{"compound": "monoclinic Mg2CdZnO4", "space_group": "#8", "system": "neutral oxygen vacancy defect (VO) (next to 2 Cd, 1 Mg and 1 Zn), 32-atom cell, from the pure elements", "method": "r2SCAN", "E_form [eV]": 3.21}
{"compound": "triclinic Ga7N2P3As2", "space_group": "#1", "system": "neutral gallium vacancy defect (VGa) (site 6 of 7), 28-atom cell, from the pure elements", "method": "r2SCAN", "E_form [eV]": 4.29}
{"compound": "CaPdPtGe2", "space_group": "I-4m2", "system": "neutral Pt vacancy, 25-atom cell, from the pure elements", "method": "HSE06", "remark": "doubtful: it includes the strain energy of another functional's geometry", "E_form [eV]": 1.65}
{"compound": "orthorhombic ZrTiTa2N4", "space_group": "#25", "system": "neutral antisite tantalum on the titanium sublattice (TaTi), 32-atom cell, from the pure elements", "method": "MS-PBEl", "remark": "doubtful: it includes the strain energy of another functional's geometry", "E_form [eV]": 1.37}
{"compound": "tetragonal LaHfRh2", "space_group": "#123", "system": "neutral rhodium vacancy defect (VRh), 32-atom cell, from the pure elements", "method": "PBEsol", "E_form [eV]": 1.89}
{"compound": "monoclinic Mg3CdZn2Se6", "space_group": "#8", "system": "neutral fluorine interstitial defect (F_i), 36-atom cell, from the pure elements", "method": "SevenNet-l3i5 (machine-learned potential)", "E_form [eV]": -3.17}
{"compound": "Sr2AgZn4Ga3", "space_group": "P-4m2", "system": "neutral Ag-on-Zn antisite (site 3 of 3), 30-atom cell, from the pure elements", "method": "r2SCAN+rVV10", "remark": "doubtful: it includes the strain energy of another functional's geometry", "E_form [eV]": 0.20}
{"compound": "tetragonal Y2Pd6B", "space_group": "#123", "system": "neutral palladium vacancy defect (VPd) (12-fold site), 36-atom cell, from the pure elements", "method": "r2SCAN", "E_form [eV]": 1.69}